a-HfO2 (6.7 OH/nm²), band of the bend of OH bonded to two Hf (the 2nd highest in wavenumber of 6 such; 2 modes per cell), cell area 1.2 nm²
functional: r2SCAN+rVV10
remark: such values missed their lab check in r2SCAN+rVV10; one small patch, and a learned potential made the glass
harmonic wave number of the lowest-energy mode in the band: 926 1/cm
upper end of the band's harmonic frequency range: 956 1/cm
band position in the harmonic approximation with the electric vector perpendicular to the surface: 927 1/cm
harmonic wavenumber ν̃ probed by an in-plane electric field: 935 1/cm

gaseous MoCl4I, name: tetrachloroiodomolybdenum
functional: G0W0@ωB97X-D3(BJ)//ωB97X-D3(BJ)
remark: not checked against measurements
binding energy of occupied level 7 counted down from the HOMO, degenerate levels counted once: 12.4 eV
binding energy of occupied level 8 counted down from the HOMO, degenerate levels counted once: 12.6 eV
binding energy of occupied level 9 counted down from the HOMO, degenerate levels counted once: 12.9 eV
binding energy of occupied level 10 counted down from the HOMO, degenerate levels counted once: 13.3 eV
binding energy of occupied level 11 counted down from the HOMO, degenerate levels counted once: 13.9 eV
binding energy of occupied level 12 counted down from the HOMO, degenerate levels counted once: 14.1 eV

Si(100)(2×1) with two F atoms per dimer (one on each Si), etch step (*Si)2(*SiF)SiF → the surface without it + SiF2(g) (SiF2 leaving, with its neighbour's F; doped with P; P in place of a subsurface Si, two bonds from the site), 1.18 nm² surface cell
functional: HSE06-D3(BJ)//r2SCAN+rVV10
remark: not checked against measurements; a state is metallic, and so sensitive to the k-mesh; its electronic state is in doubt
reaction energy (to the separated products, at the best site found): 4.24 eV

CoAl (space group Pm-3m), under a constant hydrostatic pressure of 8 GPa, in shear on (110) along [001], other stresses relaxed, stress and strain counted from the hydrostatic state
functional: r²SCAN
remark: run without spin, though a magnetic state lies lower at the highest stress
relative change in shear-plane spacing at 1.4% shear strain: 0.0 %
relative change in shear-plane spacing at 3.5% shear strain: 0.2 %
relative change in shear-plane spacing at 7% shear strain: 0.6 %
relative change in shear-plane spacing at 10.5% shear strain: 1.4 %
relative change in shear-plane spacing at 14% shear strain: 2.3 %
relative change in shear-plane spacing at 17.5% shear strain: 3.5 %

hexagonal MoSi2 (molybdenum disilicide) (space group P6_222), C40 crystal, stretched in the [2-1-10] direction, cell otherwise free to relax
functional: r²SCAN
remark: treated as a metal, though r2SCAN gives it a small gap
lowest phonon frequency at 15% tensile strain (small-supercell wavevectors, translational modes excluded, negative if imaginary): 0.35 THz

Al_ad on the S-terminated surface of free-standing monolayer MoSSe (Janus 2H)
functional: rev-vdW-DF2
remark: depends on the cell's size; a carrier spreads over the cell; not checked against measurements
E_f(q = 0), μ_Al = μ(fcc Al): 1.53 eV

a-InGaO (In:Ga = 1:2), Ga atom (bonded to 4 O; 3.97 Å from the defect) at interstitial H (charge -1; as a hydroxyl; nearest metals Ga at 2.3 Å, Ga at 2.5 Å, In at 2.5 Å, Ga at 2.9 Å and In at 3.0 Å)
functional: r²SCAN
remark: such values missed their lab check; a learned potential made the glass; metals trap two of the electrons, and in HSE06 such forms are almost never as stable as charge +1; includes a lasting rearrangement of the glass
C_Q(⁷¹Ga): 14.4 MHz
asymmetry parameter of the nuclear quadrupole interaction: 0.71

first transition state in the aqueous cleavage of the Si-O bond of Si(OSiH3)3-OH (a cluster model of SiO2) by water (helped by ethylenediamine), 3 further explicit waters, etchant at 1 mol/L, associative path; at this point: Si-O forms and H transfer
functional: ωB97M-V/SMD//B3LYP-D4
Wiberg index of the scissile Si–O bond to the leaving group: 0.77
IAO charge on the central Si atom: 1.86 e
IAO-derived partial atomic charge on the O being displaced: -0.91 e
Wiberg bond index (WBI) for the incipient Si–O bond: 0.23